Calculated properties

Task: estimate the r2SCAN with HSE06 band edges result for F_{O} in TiGeO₄ in Cmmm (Wyck. 4h, x/a = 0.2, y/b = 0, z/c = 0.5, allowed chemical potentials that minimize the defect's E_f) (remark: further charges may be stable).
Answer: formation energy with the Fermi level at midgap -0.96 eV

Task: estimate the r2SCAN+rVV10 with HSE06 band edges result for O vacancy in MgMoTeO6 in P21212 (site 4c at 0.15 0.28 0.57, in the growth that favours it most) (remark: further charges may be stable).
Answer: formation energy with the Fermi level at midgap 1.27 eV

Task: estimate the r2SCAN with HSE06 band edges result for B_{Si} in HP3-silicon(IV) sulfide (under the most favorable growth conditions for the defect) (remark: further charges may be stable).
Answer: formation energy with the Fermi level at midgap 0.52 eV

Task: estimate the r2SCAN with HSE06 band edges result for Pm_{Bi} in VMgBiO₅ in P2₁/c (under the most favorable growth conditions for the defect) (remark: further charges may be stable).
Answer: formation energy with the Fermi level at midgap 0.81 eV

Task: estimate the r2SCAN with HSE06 band edges result for Cu_{Zr} in polar orthorhombic zirconium oxide (under the most favorable growth conditions for the defect) (remark: further charges may be stable).
Answer: formation energy with the Fermi level at midgap 0.98 eV

Q: What does r2SCAN+rVV10 with HSE06 band edges give for Hᵢ in ordered W₀.₅Mo₀.₅S₂ in Cmm2 (under the most favorable growth conditions for the defect)?
A: The formation energy with the Fermi level at midgap is 2.13 eV.

Task: estimate the r2SCAN+rVV10 with HSE06 band edges result for V_{In} in AlInTe₃ in Cc (under the most favorable growth conditions for the defect).
Answer: formation energy with the Fermi level at midgap 1.10 eV

Task: estimate the r2SCAN with HSE06 band edges result for F on O's site in TlAlSiO4 in Pnma (site 4c at 0.01 0.25 0.56, in the growth that favours it most) (remark: further charges may be stable).
Answer: formation energy with the Fermi level at midgap 0.26 eV

Task: estimate the r2SCAN with HSE06 band edges result for Fᵢ in Hg₂AsO₄F in C2/c (equilibrated with the crystal's decomposition phases) (remark: further charges may be stable).
Answer: formation energy with the Fermi level at midgap 1.42 eV

Task: estimate the r2SCAN+rVV10 with HSE06 band edges result for Ge_{B} in boron thiophosphate (BPS₄) in I222 (under the most favorable growth conditions for the defect).
Answer: formation energy with the Fermi level at midgap 1.35 eV

Q: What does r2SCAN+rVV10 with HSE06 band edges give for F_{S} in 1T-hafnium(IV) sulfide in P3̄m1 (under the most favorable growth conditions for the defect) (remark: further charges may be stable)?
A: The formation energy with the Fermi level at midgap is 0.27 eV.

Q: What does r2SCAN+rVV10 with HSE06 band edges give for V_{As} in As₂Se₂S in C2/m (most favourable growth environment for this defect, position 4i, (x, y, z) = (0.11, 0, 0.42)) (remark: further charges may be stable)?
A: The formation energy with the Fermi level at midgap is 0.24 eV.

Q: What does r2SCAN+rVV10 with HSE06 band edges give for F_{S} in gallium monosulfide (GaS) in P6̄m2 (2i site at (2/3, 1/3, 0.15), under the growth conditions most favorable for the defect)?
A: The formation energy with the Fermi level at midgap is 1.74 eV.

Task: estimate the r2SCAN with HSE06 band edges result for Ba vacancy in BaCu6Ge2S8 in Pbcm (in the growth that favours it most) (remark: further charges may be stable).
Answer: formation energy with the Fermi level at midgap 0.74 eV

Task: estimate the r2SCAN with HSE06 band edges result for Zr_{Cu} in ZrCu₂Na₂S₄ in C2/m (under the most favorable growth conditions for the defect) (remark: further charges may be stable).
Answer: formation energy with the Fermi level at midgap 2.39 eV

Q: What does r2SCAN with HSE06 band edges give for V_{Sn} in Sn₃In₄O₁₂ in P1 (Wyckoff position 1a at (0.26, 0.08, 0.54), chemical potentials most favourable to the defect) (remark: further charges may be stable)?
A: The formation energy with the Fermi level at midgap is 5.87 eV.

Q: What does r2SCAN+rVV10 with HSE06 band edges give for Sm on Ca's site in CaYCuTeSe2 in Cmcm (in the growth that favours it most)?
A: The formation energy with the Fermi level at midgap is 0.41 eV.

Task: estimate the r2SCAN with HSE06 band edges result for N_{O} in GeAs₂O₄ in P2₁/c (4e site at (0.17, 0.23, 0.81), most favorable growth conditions for the defect).
Answer: formation energy with the Fermi level at midgap 1.51 eV

Task: estimate the r2SCAN with HSE06 band edges result for Cu on Ag's site in AgCuAl2Se4 in I-42m (in the growth that favours it most).
Answer: formation energy with the Fermi level at midgap -0.10 eV

Q: What does r2SCAN+rVV10 with HSE06 band edges give for V_{Sn} in SnZnBaS₄ in Fdd2 (Wyckoff position 16b at (0.07, 0.38, 0.29), most favourable chemical potential limit for the defect) (remark: further charges may be stable)?
A: The formation energy with the Fermi level at midgap is 1.86 eV.

Task: estimate the r2SCAN with HSE06 band edges result for C_{O} in alpha-copper(I) gallium oxide (under the most favorable growth conditions for the defect).
Answer: formation energy with the Fermi level at midgap 6.58 eV

Task: estimate the r2SCAN with HSE06 band edges result for B_{Ge} in Ga₂GeSe in I4̄2d (under the most favorable growth conditions for the defect).
Answer: formation energy with the Fermi level at midgap 0.94 eV

Task: estimate the r2SCAN with HSE06 band edges result for N_{S} in Ga₄CdP₄S in R3m (under the most favorable growth conditions for the defect).
Answer: formation energy with the Fermi level at midgap 1.19 eV

Q: What does r2SCAN+rVV10 with HSE06 band edges give for S_{O} in germanous oxide (GeO) in Pca2₁ (under the most favorable growth conditions for the defect) (remark: further charges may be stable)?
A: The formation energy with the Fermi level at midgap is 0.61 eV.

Task: estimate the r2SCAN with HSE06 band edges result for V_{Ca} in TiCa₄N₄ in P1̄ (most favourable growth environment for this defect, position 2i, (x, y, z) = (0.26, 0.77, 0.52)).
Answer: formation energy with the Fermi level at midgap 2.92 eV

Task: estimate the r2SCAN with HSE06 band edges result for S_{F} in BaCa₂C₂O₆F₂ in Cmcm (under the most favorable growth conditions for the defect).
Answer: formation energy with the Fermi level at midgap 2.40 eV

Q: What does r2SCAN+rVV10 with HSE06 band edges give for Hᵢ in BeCu₂SiTe₄ in I4̄2m (under the most favorable growth conditions for the defect)?
A: The formation energy with the Fermi level at midgap is 1.60 eV.

Q: What does r2SCAN with HSE06 band edges give for V_{Sc} in ordered Sc₀.₅Al₀.₅N in Pmc2₁ (under the most favorable growth conditions for the defect)?
A: The formation energy with the Fermi level at midgap is 5.17 eV.

Task: estimate the r2SCAN+rVV10 with HSE06 band edges result for Li_{Cd} in wurtzite cadmium(II) telluride in P6₃mc (under the most favorable growth conditions for the defect).
Answer: formation energy with the Fermi level at midgap 0.16 eV

Q: What does r2SCAN with HSE06 band edges give for F_{O} in calcium hydroxide chloride (Ca(OH)Cl) in P6₃mc (under the most favorable growth conditions for the defect)?
A: The formation energy with the Fermi level at midgap is 2.05 eV.

Q: What does r2SCAN+rVV10 with HSE06 band edges give for Co_{Ca} in Bi₂Ca₆AsP in P2₁/c (4e site at (0.14, 0.04, 0.25), most favorable growth conditions for the defect)?
A: The formation energy with the Fermi level at midgap is 2.04 eV.

Q: What does r2SCAN with HSE06 band edges give for Nᵢ in Hf₃O₃N₂ in Cm (under the most favorable growth conditions for the defect) (remark: further charges may be stable)?
A: The formation energy with the Fermi level at midgap is 2.55 eV.